{"formula": "hexagonal Na3Ca3GaP4", "sg": "P63mc", "xc": "r2SCAN", "11 component of the elastic stiffness tensor in Voigt notation [GPa]": 81.6, "12 component of the elastic stiffness tensor in Voigt notation [GPa]": 31.7, "13 component of the elastic stiffness tensor in Voigt notation [GPa]": 21.7, "33 component of the elastic stiffness tensor in Voigt notation [GPa]": 90.6, "44 component of the elastic stiffness tensor in Voigt notation [GPa]": 24.0}
{"formula": "monoclinic RbGa2P5O16", "sg": "Pc", "xc": "r2SCAN", "11 component of the elastic stiffness tensor in Voigt notation [GPa]": 97.5, "12 component of the elastic stiffness tensor in Voigt notation [GPa]": 30.1, "13 component of the elastic stiffness tensor in Voigt notation [GPa]": 29.8, "22 component of the elastic stiffness tensor in Voigt notation [GPa]": 120, "23 component of the elastic stiffness tensor in Voigt notation [GPa]": 28.5, "33 component of the elastic stiffness tensor in Voigt notation [GPa]": 117}